First-principles data

| Crystal | Space group | System | Method | Result |
|---|---|---|---|---|
| CsRbMgGe₄ | F4̄3m, no. 216 | - | r2SCAN | theoretical density 3.99 g cm⁻³; energy above the lowest-energy combination of other phases 53 meV/atom; cohesive energy of the solid 2.87 eV/atom |
| AgFeOBr2 | P21/c | transition: Néel | r²SCAN+U+rVV10 fit to orders | Curie–Weiss temperature ΘCW from exchange parameters fitted to magnetic orderings -773 K; magnon bandwidth from energy mapping 73 meV; spin-wave velocity (total-energy mapping) 27.5 km s⁻¹ |